DFT results

When interstitial Ni in a-SiN:H with 20 at.% H (charge 0, mean over cells) is calculated with DD-PBE0 on r2SCAN geometries (remark: not checked against measurements; the glass is a bond-switching model; an electronic state is unsure), the barrier to diffuse 10 Å from its lowest-energy site is 1.99 eV.